layered hexagonal (held flat) ZnO with Be on 8.33% of the cation sites, clamped to the wurtzite phase's (0001) plane at 0% biaxial strain, one quasi-random Zn44Be4O48 cell by r2SCAN+rVV10 => volume per cation site 21.50 Å3, c/a ratio 1.546, mean biaxial stress (tension positive) -17.2 GPa
Be/Si co-substituted AlN in the layered hexagonal phase, kept flat, with cation-site fractions of 8.33% and 8.33%, respectively, fully relaxed, single Al₄₀Be₄Si₄N₄₈ SQS by r2SCAN+rVV10 => volume per cation site 18.89 Å3, c/a ratio 1.286
ZrO₂:Ti (Pca2₁, Ti on 12.5% of cation sites), (111)-oriented film at -2% epitaxial strain, biaxial, one Zr₂₈Ti₄O₆₄ special quasirandom structure, uniform switching through the t-phase by r2SCAN+rVV10 (remark: the tetragonal structure is distorted) => cell volume per cation at the saddle point 33.11 Å3, calculated band-gap energy (at the transition state) 3.6 eV
Sn-doped orthorhombic Pbcn Hf₀.₅Zr₀.₅O₂ with 6.25% of cation sites doped, on a (001) polar-phase template at -2% epitaxial strain, in its own energetically favored orientation, one Hf₁₅Zr₁₅Sn₂O₆₄ quasirandom configuration by r2SCAN+rVV10 => volume per cation site 36.27 Å3, mean biaxial stress (tension positive) -2.4 GPa
zb-AlN:B,Y with B on 4.17% and Y on 4.17% of cation sites, fully relaxed, single Al₄₄B₂Y₂N₄₈ SQS by r2SCAN+rVV10 => volume per cation site 20.90 Å3
wurtzite-structure GaN with 8.33% of its cation sites occupied by In, (0001) film, in-plane biaxial strain 0%, a single quasi-random Ga₄₄In₄N₄₈ configuration, best (lowest) unconstrained path found for reversing P in 48 f.u. by r2SCAN+rVV10 => cell volume per cation at the saddle point 23.69 Å3, c/a (TS) 1.659, calculated band-gap energy (at the transition state) 1.9 eV
scandium-doped Hf₀.₇₅Zr₀.₂₅O₂ in the polar Pca2_1 phase, Sc on 6.25% of cation sites with compensating V_O on 1.56% of O sites, zero stress, single Hf₂₃Zr₇Sc₂O₆₃ SQS cell, homogeneous polarization switching with polar and spacer layers interchanged by r2SCAN+rVV10 (remark: another path to the same state is lower) => cell volume per cation at the saddle point 35.49 Å3, calculated band-gap energy (at the transition state) 4.2 eV
magnesium-substituted zincblende AlN with a cation-site dopant fraction of 18.8% balanced by vacancies at 6.25% of the nitrogen positions, fully relaxed, single Al₃₉Mg₉N₄₅ SQS by r2SCAN+rVV10 => volume per cation site 22.05 Å3
lutetium-doped HfO₂ in the polar Pca2_1 phase, Lu on 6.25% of cation sites with compensating V_O on 1.56% of O sites, film orientation (111), +2% biaxial strain, Hf₃₀Lu₂O₆₃ simulation cell, one quasi-random structure by r2SCAN+rVV10 => volume per cation site 34.14 Å3, mean displacement of the anions along the polar axis from the cubic fluorite positions 0.250 angstrom, mean biaxial stress (tension positive) 6.7 GPa
rock-salt GaN co-doped with 8.33 at.% Be and 8.33 at.% Ge (cation basis), fully relaxed, single Ga₄₀Be₄Ge₄N₄₈ SQS by r2SCAN+rVV10 => volume per cation site 18.52 Å3
polar orthorhombic (Pca21) HfO2 with La on 6.25% of the cation sites and compensating vacancies on 1.56% of the O sites, (001) film at +1% biaxial strain, one quasi-random Hf30La2O63 cell, lowest unconstrained path found for polarization reversal in 32 formula units by r2SCAN+rVV10 => cell volume per cation at the saddle point 34.36 Å3, calculated band-gap energy (at the transition state) 4.4 eV
wurtzite-type AlN with beryllium substituted on 12.5% and zirconium on 12.5% of the cation sites, cell relaxed to zero stress, single Al₃₆Be₆Zr₆N₄₈ SQS, lowest-energy polarization inversion path found with no imposed uniformity, 48 f.u. by r2SCAN+rVV10 => cell volume per cation at the saddle point 21.56 Å3, c/a (TS) 1.570, calculated band-gap energy (at the transition state) 2.3 eV
tetragonal (P42/nmc) Hf0.5Zr0.5O2 with Al on 6.25% of the cation sites and Cl on 3.12% of the anion sites, stress-free, one quasi-random Hf15Zr15Al2O62Cl2 cell by r2SCAN+rVV10 => volume per cation site 33.95 Å3
antipolar orthorhombic Pbca ZrO₂ with an erbium cation fraction of 6.25% and a compensating oxygen-vacancy concentration of 1.56% of O sites, on a (001) polar-phase template at -2% epitaxial strain, in its own energetically favored orientation, one Zr₃₀Er₂O₆₃ quasirandom configuration by r2SCAN+rVV10 => volume per cation site 33.97 Å3, mean biaxial stress (tension positive) -0.1 GPa
yttrium- and chlorine-doped tetragonal ZrO₂ (space group P42/nmc) with Y on 3.12% of the cation sites and Cl on 1.56% of the anion sites, fully relaxed, single Zr₃₁YO₆₃Cl SQS by r2SCAN+rVV10 => volume per cation site 34.36 Å3
polar Pca2₁ phase of Hf₀.₅Zr₀.₅O₂ with 6.25 cat.% Sr and 12.5 cat.% Nb, unstressed, one Hf₁₃Zr₁₃Nb₄Sr₂O₆₄ SQS, uniform polarization inversion, SA-type oxygen displacement across the cation planes, Pbcm structure on the path by r2SCAN+rVV10 => cell volume per cation at the saddle point 33.33 Å3, calculated band-gap energy (at the transition state) 3.1 eV